DFT results

| compound | space group | functional | volume [A^3/atom] |
|---|---|---|---|
| SrGeAs2 | C2/c | r²SCAN+rVV10 | 26 |
| intermetallic Ca2ScPd5Zn2 | P4/mbm | r2SCAN | 18 |